{"formula": "PaS2Cl", "sg": "Cmcm", "xc": "HSE06 hybrid DFT", "calculated VBM–CBM gap [eV]": 1.15}